Rh (Fm3̄m, cubic), tin as a solute on the (111) face, Sn adsorbed at a terrace fcc site, one atom every 8.0 Å along the step direction, unreconstructed stepped (332) surface with 12.3 Å wide terraces separated by close-packed, {111}-microfaceted B steps by PBEsol → height above the unrelaxed terrace 2.09 Å, shortest Sn-Rh distance 2.63 Å